Simulation summary

| crystal | symmetry | case | theory | remark | result |
|---|---|---|---|---|---|
| a single Pt adatom on bare monoclinic ZrO2(-111) | - | - | PBEsol | the same calculation in r2SCAN+rVV10 missed its lab check on metal adatoms; the adatom is metastable, as it's lower once it enters or rearranges the surface | E_ads (vs. isolated atom, negative = bound) -3.710 eV |
| gaseous HfCl3(OiPr) | - | name: trichloro(isopropoxo)hafnium | binary-encounter-Bethe (BEB) theory on Hartree-Fock orbitals with an ωB97M-V threshold | not checked against measurements | Maxwellian electron-impact ionization rate coefficient at Te = 2 eV 2.7e-16 m³/s; Maxwellian electron-impact ionization rate coefficient at Te = 3 eV 2.9e-15 m³/s |
| non-crystalline In–Ga–Zn oxide with [In]:[Ga]:[Zn] = 1:1:4 | - | Ga atom (neighbours O at 1.83, 1.85 and 1.87 Å; H at 1.61 Å; nearest metal Zn at 3.02 Å; 1.61 Å from the defect) at an O vacancy holding one H (charge +1; as H on metal; the missing O was bonded to 2 Ga and 2 Zn; nearest metals Ga at 1.8 Å, Ga at 1.9 Å, Zn at 2.5 Å, Zn at 2.7 Å and Zn at 3.3 Å) | r2SCAN | not checked against measurements; a learned potential made the glass; includes a lasting rearrangement of the glass; without the cell's charged background, about 0.2 eV higher per unit of positive charge; with the core hole its sign may differ | Ga 1s XPS binding energy shift (initial-state approximation) referenced to the mean of all Ga sites in the defect-free film 0.48 eV; ΔEB(Ga 1s, initial state) with respect to the same site in the defect-free cell 0.30 eV |
| gallium nitride (GaN) | - | Ge–Li defect pair (Ge_Ga–Li_Ga), charge +1, spin 1, about C1 symmetry, nucleus: N with 3 Ga at 1.94 to 1.95 Å and 1 Li at 2.33 Å, with the most spin | HSE06 | - | p-projected spin magnetization within the atom's PAW sphere 0.508 electrons |
| reaction Hf(CH3O)(MeCp)2(CH3)* → Hf(CH3O)(MeCp)2(CH2)* + H* on Si-terminated HfSi(210) (axes b < c < a) | - | - | harmonic transition-state theory on RPBE//rev-vdW-DF2 | - | log10 of the reverse rate constant in s⁻¹ at 300 °C, per site at unit coverages -1.0; common logarithm of the reaction probability per molecule striking the surface from the gas at 300 °C -23.9 |
| bare Ir(111) | - | band of the umbrella of CH3 bonded to Ir (one mode per cell) at the reacting site before the step Me* → CH2* + H* (earlier: Me is adsorbed alone), 1.0 nm² cell | PBEsol | such values missed their lab check in r2SCAN+rVV10 | vibrational frequency in the harmonic approximation 1147 cm^-1 |
| *Zr(C2H5)I3 + *H → *ZrI3 + *C2H6 on ZrAl3(110) (D0₂₃, Al-terminated) | - | - | harmonic transition-state theory on optB88-vdW//rev-vdW-DF2 | the same calculation in rev-vdW-DF2 missed its lab check on barriers | log10 of the forward reaction rate per site in s⁻¹ at unit coverages and 200 °C 5.3; log10 of the forward reaction rate per site in s⁻¹ at unit coverages and 300 °C 6.8; log10 of the forward reaction rate per site in s⁻¹ at unit coverages and 400 °C 7.8; log10 of the reverse rate constant in s⁻¹ at 300 °C, per site at unit coverages 5.3 |
| silicon (Si) | - | Ge–S defect pair (Ge_Si–S_Si), M_tot = 1 μ_B at q = +1, M_tot = 0 μ_B at q = 0 | DD-r2SCAN | such values missed their lab check | spectral width of the emission at T = 0 K (e⁻ capture, initial q = +1) 0.06 eV; PL band width W(0 K) for hole capture by the 0 state 0.06 eV |
| Ni-doped Σ3 (111)[1-10] coherent twin grain boundary of fcc Rh | - | substituted for Rh, areal solute concentration 3.2 atoms/nm² | LDA + Landauer transport | the same calculation in r2SCAN missed its lab check on pure metals' clean boundaries; what a magnetic solute adds depends strongly on the functional; the functionals differ on the solute's moment; may not be converged; its magnetic state is unsure | ΔγGB (specific resistance change from the clean GB) 0.0695 fΩ m²; area-specific resistance 0.147 fΩ m²; mean electron reflectivity 24.4 %; Landauer G/A 1.665 ×10¹⁵ S/m² |
| In interstitial at the a-SiO2/a-InGaZnO4 interface, structural model 2 | - | 0.6 Å inside a-SiO2 from interface 1, O coordination number 6 (q = +3) and 6 (q = +1) | TASK | one site in one model; includes a wider rearrangement of the stack; not converged with the cell's size; the same calculation in HSE06 missed its lab check | U_eff (q = +2) -1.13 eV |
| aqueous cleavage of the Si-C bond of SiF3-CH2SiH3 (a cluster model of SiC or SiCO) by F⁻ with NH4⁺ | - | with 3 extra water molecules treated explicitly, 1 mol L⁻¹ preassembled etchant, via an associative pathway | r2SCAN-D4/SMD//B3LYP-D4 | this method missed its lab check | G_rel of the reactant complex (RC) at 25 °C, with the infinitely separated reactants set to zero 48.8 kJ mol⁻¹; Gibbs energy of the first transition state relative to the separated reactants (Si-F forms and Si-O forms, 25 °C) 74.0 kJ/mol; ΔG(separated reactants → intermediate adduct) at 25 °C 11.4 kJ mol⁻¹; free energy of the second transition state (Si–C bond breaking and hydrogen transfer) relative to the isolated reactants at 25 °C 99.1 kJ mol⁻¹; ΔG(separated reactants → product complex) at 25 °C -102.9 kJ mol⁻¹ |
| AlCl3* → AlCl2* + Cl*, Al/Ni-terminated NiAl(110), 1.2 iPr-amd nm⁻² precoverage | - | 1.64 nm² cell, iPr-amd: N,N'-diisopropylacetamidinate | rev-vdW-DF2 | the barrier may be too high, as the path starts above the reactants' lowest state | dTS(Al-Cl), breaking bond 2.70 Å; magnitude of the imaginary frequency at the transition state in the rigid-slab approximation 64 cm^-1; net adsorbate charge at the transition state from Bader analysis -0.41 e; ZPE difference between transition state and initial state -0.01 eV |
| alpha-quartz SiO2 | P3221 | Sn on Si's site next to interstitial Na, charge 0, spin 1/2, about C1 symmetry, nucleus: O with 1 Si at 1.59 Å, 1 Sn at 2.03 Å and 1 Na at 2.19 Å, 2.03 Å from the atom with the most spin | DD-PBE0 on HSE06 geometries | - | isotropic hyperfine parameter a for ¹⁷O -22.4 MHz; anisotropic ¹⁷O hyperfine coupling constant b (A∥ = a + 2b) -4.17 MHz; CQ(¹⁷O) -5.16 MHz; net unpaired spin inside the atomic Voronoi polyhedron 0.025 electrons |
| H_i near the SiO2/GaN(1-100) interface | - | 3.3 Å into the amorphous SiO2 from interface 1, bonded to 1 O at charge +1, bonded to 1 Si at charge -1, Fermi level at the VBM of GaN, against H2 molecules | r2SCAN | one site in one model; its depth differs with its charge; not checked against measurements | formation energy of the +1 charge state -1.66 eV |
| one adsorbed Re atom on an Co(0001) substrate | - | - | RPBE | - | closest Co separation at the diffusion saddle point (lowest-barrier hop) 2.23 Å; adatom z coordinate at the saddle point of the easiest hop, with the clean surface's topmost atom at z = 0 1.70 Å; q_Bader at the saddle point of the easiest hop -0.07 e; size of the adatom's Hirshfeld spin moment at the activated state of the easiest hop 0.46 Bohr magnetons |
| non-crystalline In–Ga–Zn oxide with [In]:[Ga]:[Zn] = 1:1:2 | - | O atom (neighbours Ga at 1.89 Å (which has 5 O), Zn at 2.05 Å (4 O), Zn at 2.15 Å (4 O), In at 2.16 Å (5 O)), pristine, quenched model 5, 1 eV broadening, energies calibrated against the measured ZnO peak | LAK with a full core hole on r2SCAN geometries | such values missed their lab check; a learned potential made the glass | O K-edge absorption threshold (taken at a cross-section of 0.25 Mb) 532.26 eV; center of gravity of the O K-edge absorption from 528 to 548 eV 538.16 eV; X-ray absorption peak energy Ep (O K edge, 1st of 2 peaks) 533.9 eV; O K-edge XAS peak position (peak 2 of 2) 539.4 eV |
| alpha-molybdenum ditelluride | - | Sr atom occupying a Mo lattice site (Sr_Mo) | HSE06 | this charge state isn't settled | dNN(Sr–Te) at q = -2 3.00 Å; off-centre displacement of the Sr atom at charge -2 0.05 Å; dNN(Sr–Te) at q = -3 2.99 Å; off-centre displacement of the Sr atom at charge -3 0.01 Å |
| the aqueous cleavage of the Si-O bond of Si(CH3)2(OH)-OSiH3 (a cluster model of a low-k organosilicate) by OH⁻ with N(CH3)4⁺ | - | 3 further explicit waters, etchant at 1 mol/L, its parts already together, associative path | ωB97M-V/SMD//B3LYP-D4 | this method missed its lab check; the change with temperature is unreliable | activation free energy at 80 °C (largest rise from the reactants or any earlier minimum) 63.2 kJ mol⁻¹; log10 of the Eyring rate constant per bond (s⁻¹) at 80 °C and 1 M preassociated etchant 3.5 |
| LaF3 (0001) | - | ligand transfer F* + AlCl(CH3)2 → Cl* + AlF(CH3)2, which hands Cl to a top La atom (originally bonded to 9 F; already with 2 Cl in place of as many F), surface unit cell of 1.33 nm² | r2SCAN+rVV10 | - | length of the Cl–La bond formed in the reaction, in the product geometry 3.09 Å |
| O/GaAs(110) with 2.2 O atoms nm⁻² adsorbed on the originally clean surface | - | removal of one surface atom as GaO(g), surface unit cell of 1.35 nm² | r2SCAN+rVV10 | not checked against measurements; a rebuilt layer, which a real surface needn't reach; an upper bound | lowest-energy removal cost among the sites examined, any ligands taken off the surface 6.30 eV |
| Si-O bond breaking by HF(aq) in SiO2 modeled as a Si(OH)3-OSi(OH)3 cluster | - | +1 explicit H2O, [etchant] = 1 M, associative route | PBE0-D3(BJ)/SMD//B3LYP-D4 | this method missed its lab check | G_rel of the reactant complex (RC) at 25 °C, with the infinitely separated reactants set to zero 14.8 kJ mol⁻¹; free energy of TS1 (Si–F formation with H transfer) relative to the isolated reactants at 25 °C 67.9 kJ mol⁻¹; Gibbs free energy of the first intermediate (adduct) relative to the separated reactants at 25 °C 35.4 kJ mol⁻¹; ΔG of TS2 vs. separated reactants (H transfer, 25 °C) 36.3 kJ mol⁻¹; G_rel of intermediate 2 (adduct, 25 °C, reference: reactants at infinite separation) 25.2 kJ mol⁻¹; ΔG(separated reactants → TS3) at 25 °C with 2 H transfers in TS3 59.7 kJ mol⁻¹ |
| 4H-silicon carbide | - | Al–F defect pair (Al_Si–F_i), 4H polytype, charge -1, spin 1/2, on the hexagonal site of Si, about C1 symmetry, nucleus: Al with 1 F at 1.77 Å and 3 C at 1.94 to 1.99 Å, part of the defect, 2.44 Å from the atom with the most spin | r2SCAN on HSE06 geometries | this charge is never the stable one | ²⁷Al CQ 20.7 MHz; net unpaired spin inside the atomic Voronoi polyhedron 0.044 electrons |
| hydroxylated monoclinic HfO2(-111) with 2.3 terminal and 2.3 bridging OH/nm² | - | reaction O-Ti(OiPr)3* + H2O → O-Ti(OH)(OiPr)2* + iPrOH (co-reactant's ligand exchange; following O-H* + Ti(OiPr)4 → O-Ti(OiPr)3* + iPrOH; the grafted Ti is bonded to two O of the surface), surface cell area 1.31 nm² | RPBE//r2SCAN+rVV10 | r2SCAN+rVV10 missed its lab check on barriers; the barrier may be largely the molecule's release from another site | energy barrier measured from the adsorbed state 1.66 eV; transition-state energy relative to the separated reactants 1.09 eV; reverse barrier from the adsorbed products 0.20 eV |
| amorphous In-Ga-Zn oxide (In:Ga:Zn = 4:1:1) | - | Zn atom (bonded to 4 O; 3.55 Å from the defect) at an O vacancy (charge 0; the missing O was bonded to 2 In, 1 Ga and 1 Zn; nearest metals Zn at 1.7 Å, Ga at 2.0 Å, In at 2.4 Å, In at 2.6 Å and Ga at 3.2 Å) | LAK on r2SCAN geometries | such values missed their lab check; a learned potential made the glass | ⁶⁷Zn NQCC (C_Q) -17.3 MHz |